Simulation summary

| Formula | Space group | Functional | Remark | net magnetic moment μ [Bohr magnetons per atom] |
|---|---|---|---|---|
| LiAl₂TaW₂N₆ | Cmc2₁ | r²SCAN | - | 0.0 |
| Ba16GaZr3O24 | P1 | r2SCAN0 | the magnetic order is undecided | 0.0 |
| CsSn₁₅Te₁₅F | P1 | r2SCAN+rVV10 | - | 0.0 |
| Au₃SbS₃ | R3c | r²SCAN | - | 0.0 |
| Na₃AuAl₄Si₈O₂₄ | P2 | r²SCAN | - | 0.0 |
| Ba₂PbHfO₆ | Fm3̄m | r²SCAN | - | 0.0 |
| WFe42Si13As2 | I4mm | r²SCAN | the magnetic order is undecided | 1.6 |
| NaSrPd6Si | F-43m | r²SCAN | - | 0.0 |
| La₃AsN | Pnma | r²SCAN | the magnetic order is undecided | 0.2 |
| Cu₂HfI₆ | P2₁/c | r2SCAN+D4 | - | 0.0 |
| Sr7Zr(BO3)6 | R-3 | r²SCAN | - | 0.0 |
| YRu₂Si₂ | P4/nmm | r²SCAN | - | 0.0 |
| GdSAt | Pmmn | r2SCAN+rVV10 | - | 0.0 |
| Li₂ZnNi₃O₈ | P2₁3 | r²SCAN | - | 0.0 |
| MgBe₂Ga₂N₄ | P3̄m1 | r²SCAN | - | 0.0 |
| Hf₂BSb | P6₃/mmc | r²SCAN | - | 0.0 |